With DD-PBE0 on HSE06 geometries, we obtain for a F substitutional on O adjacent to an Al substitutional on Ti (FO–AlTi) in rutile TiO2 (charge -1, spin 1/2, about C1 symmetry, nucleus: O with 1 Al at 1.88 Å and 2 Ti at 1.89 to 1.98 Å, 1.98 Å from the atom with the most spin) an isotropic ¹⁷O hyperfine constant A_iso of 2.05 MHz, a ¹⁷O dipolar hyperfine coupling T (A∥ = a_iso + 2T) of 0.44 MHz, a C_Q(¹⁷O) of 1.90 MHz and a ∫(ρ↑ − ρ↓) dV over the atom's Voronoi cell of -0.005 electrons.
With binary-encounter-Bethe (BEB) theory on G0W0 levels//ωB97X-D3(BJ), we obtain for gaseous InMe2(OSiH3) (name: dimethyl(siloxo)indium) (remark: not checked against measurements) a total electron-impact ionization cross section Q_ion(70 eV) of 16.9 Å², a total electron-impact ionization cross section Q_ion(100 eV) of 16.4 Å², a total electron-impact ionization cross section Q_ion(200 eV) of 13.2 Å², a total electron-impact ionization cross section Q_ion(500 eV) of 7.88 Å² and a total electron-impact ionization cross section Q_ion(1000 eV) of 4.82 Å².
With r²SCAN + one-dimensional multiphonon theory with HSE06 coupling, we obtain for Nb on Hf's site next to interstitial H in monoclinic HfO2 in P21/c (net spin 0 μB at charge +2 and 1 μB at charge +1, in a metastable form at charge +1) (remark: the pair isn't bound at some charges; other routes probably dominate; such values missed their lab check badly, and real capture can be far faster) an electron capture cross-section σ_n at 300 K via direct multiphonon emission, defect charge q = +2 before capture of 6.8e-16 cm².
With RPBE//rev-vdW-DF2, we obtain for the reaction Ni(CH2CHCH2)(Cp)* → Ni(CH2CHCH)(Cp)* + H* on Al/Ni-terminated NiAl(110) precovered with 10.7 H per nm² (0.94 nm² cell) (remark: the barrier may be too high, as the path starts above the reactants' lowest state; the reactant is unbound in this method, so this means little) an intrinsic activation energy of the surface step, from the adsorbed reactant of 1.92 eV.
Calculations on an O substitutional on As (OAs) in zinc-blende AlAs in F-43m (charge -1, Cs symmetry, local vibrational mode: the 8th highest of 8, mostly of atoms other than the defect's O, in a phonon gap) with r2SCAN (remark: its lab check passed, but had no case like this) yield a harm. freq. of 226 cm⁻¹ and a harmonic frequency ω with the defect oxygen atom labeled as ¹⁸O instead of ¹⁶O of 225 cm⁻¹.
With rev-vdW-DF2, we obtain for an ordered monolayer of the thiol C10H5F17S (R-SH → RS* + ½ H2, R = 1H,1H,2H,2H-perfluorodecyl) on adsorbate-free Al(111) surface (2.9 × 10¹⁴ molecules/cm², 1 per cell) a no. of gauche bonds in tails of 0 per cell, an average number of bonds anchoring the adsorbate to the surface of 2 per molecule and an average length of the bonds between the molecule's sulfur and surface aluminum of 2.46 Å.
With ωB97M-V//ωB97X-D3(BJ), we obtain for the gas-phase dissociative ionization e⁻ + Sn(NMe2)4 → Sn(NMe2)3 + NMe2⁺ (rearranged) + 2 e⁻ (remark: not checked against measurements) a thermochemical reaction threshold ΔE(0 K) of 8.18 eV.
With r2SCAN, we obtain for ordered Al-for-Ti substitution (1 per 8 Ti sites) in TiN in Fm-3m (neutral Ti7AlN8 cell of symmetry Fm-3m, in tension along [100], other stresses relaxed) a lateral strain ε_lat parallel to [010] at 15% axial extension of -2.2 %, a lateral strain ε_lat parallel to [010] at 17.5% axial extension of -2.5 % and a lateral strain ε_lat parallel to [010] at 20% axial extension of -2.7 %.